Simulation summary

the gas-phase dissociation GaMe2(GeH3) → GaMe2 + GeH3 / CCSD(T)//ωB97X-D3(BJ) (remark: not checked against measurements) / 0 K bond dissociation energy 2.94 eV
CHCCCHCC adsorbed on the Ru (10-11) facet / optB88-vdW//rev-vdW-DF2 (remark: the same calculation in rev-vdW-DF2 missed its lab check) / formation energy ΔEf with respect to gaseous CH4 and H2 6.07 eV
the gas-phase dissociative ionization e⁻ + Sn(NH2)2 → Sn(NH2) + NH2⁺ + 2 e⁻ / B2GP-PLYP-D3(BJ)//ωB97X-D3(BJ) (remark: not checked against measurements) / 0 K thermochemical threshold energy 14.29 eV
an interstitial O2 molecule in amorphous InGaZnO4 (cooled at 270 K/ps), mean over sites beside voids, Fermi level at the conduction band minimum, against O2 gas / HSE06 (relaxed in HSE06) (remark: a learned potential made the glass; not checked against measurements, and a related check on crystals missed; without dispersion) / formation energy in charge state 0 0.73 eV / formation energy in charge state -1 -0.05 eV / formation energy in charge state -2 -0.49 eV
initially bare Al(111), after adsorbing 4.8 H per nm², 0.83 nm² cell / r2SCAN+rVV10 (remark: a rebuilt layer, which a real surface needn't reach) / mean Bader charge of added H bonded to 2 Al -0.88 e / average H–Al distance for added H with 2 bonded Al neighbours 1.759 Å
monoclinic HfO2 (space group #14), phosphorus hopping between interstitial positions, path: the lowest for long-range travel within one plane, charge -1 / DD-r2SCAN (remark: not checked against measurements) / migration barrier 1.67 eV / ΔVm (> 0 if the migration barrier rises under compression) 14.5 Å³ / strain derivative of the migration barrier for biaxial strain in the (001) plane (tensile positive) -132 meV/% / dE_m/dε (uniaxial stress ∥ [100], tensile ε > 0) -155 meV/%
S absorbed interstitially just beneath the NiSi(111) surface with Ni/Si termination, axes b < a < c, 1.3 S atoms/nm², most stable site up to 2.15 Å deep / rev-vdW-DF2 (remark: a whole plane shifted sideways, so it may depend on the slab's size; metastable, as a structure with a displaced host atom lies over 1 eV lower) / S vib. freq. (fixed host, min. of 3 modes) 298 cm^-1 / middle of three vibrational eigenfrequencies with only the S atom free to move 354 cm^-1 / ν_max(S) (highest of 3 modes, fixed host) 429 cm^-1
fcc Cu, Va_Cu-mediated Ni_Cu diffusion, path: the lowest for long-range travel / DFT-PBEsol / migration barrier 1.14 eV
wurtzite-structure Al0.75Sc0.25N with 4.17% of its cation sites occupied by Y, stress-free, one quasi-random Al34Sc12Y2N48 cell, single domain / r2SCAN+rVV10 (remark: not checked against measurements) / stiffness tensor element c11 314 GPa / stiffness tensor element c12 147 GPa / stiffness tensor element c13 129 GPa / stiffness tensor element c33 240 GPa / stiffness tensor element c44 100 GPa
dipolar dissociation (DD) channel e⁻ + SnHCl → Cl⁻ + [SnH]⁺ + e⁻ (gas phase) / B2GP-PLYP-D3(BJ)//ωB97X-D3(BJ) (remark: not checked against measurements) / 0 K thermochemical threshold energy 7.58 eV
trivalent silicon defect bonded to three Si atoms near the interface of Al2O3/SiO2 on Si(001), 0.7 Å into the Si from interface 4, the lower (001) face of Si against SiO2 / TASK (remark: one site in one model; shallow levels aren't counted) / most stable defect charge state with the Fermi energy at the top of the silicon valence band 0.00 e / stable charge state at the Si CBM -1 e
anatase-type TiO2 containing 2 oxygen vacancies and 2 Ti-site Mg for every 8 formula units, lowest arrangement found, stress-free, space group P21 / r2SCAN+rVV10 (remark: not checked against measurements; the anatase cell is probably only metastable; the anatase cell is partly reconstructed) / fractional contribution of oxygen to the valence band edge 0.96 / Ti weight at the conduction band minimum (CBM) 0.94 / O weight at the conduction band minimum (CBM) 0.06